The In self-interstitial (In_i) in zinc blende indium monophosphide (charge +3, atom: P with 5 In at 2.58 to 2.71 Å, 2.6 Å from the defect) was studied in r2SCAN ΔSCF (remark: such values missed their lab check, which had only other elements; one k-point can split like atoms by about 0.3 eV), where its P 2p core-level shift (CLS) referenced to the ideal bulk crystal equals 1.01 eV, its P 2p initial-state CLS vs. defect-free bulk equals 1.11 eV and its final-state contribution to the P 2p core-level shift relative to the perfect crystal equals -0.10 eV. The O–P complex (ON–PN) in hexagonal gallium mononitride (charge +1, atom: P with 4 Ga at 2.20 to 2.21 Å, part of the defect) was studied in PBEsol ΔSCF on r2SCAN geometries (remark: such values missed their lab check, which had only other elements), where its ΔE_B(P 2p) relative to P_Ga (q = +2) equals -5.25 eV. The P–H complex (P_Si–H_i) in low quartz (silicon(IV) oxide) (charge 0, atom: P with 1 H at 1.40 Å and 4 O at 1.59 to 1.67 Å, part of the defect) was studied in HSE06 ΔSCF on r2SCAN geometries (remark: such values missed their lab check, which had only other elements), where its ΔE_B(P 2p) relative to P_Si (q = +1) equals -2.66 eV. Within r2SCAN ΔSCF, N on Ge's site next to P on Ge's site in diamond-cubic Ge (Fd-3m) (at the measured lattice, charge 0, atom: P with 3 Ge at 2.36 Å, part of the defect) (remark: such values missed their lab check, which had only other elements; one k-point can split like atoms by about 0.3 eV) is found to have a ΔE_B(P 2p) relative to P_Ge (q = +1) of -1.22 eV, a P 2p initial-state CLS vs. P_Ge (q = +1) of -1.35 eV and a P 2p XPS shift due to final-state effects (referenced to phosphorus substituting for germanium in the +1 charge state) of 0.13 eV.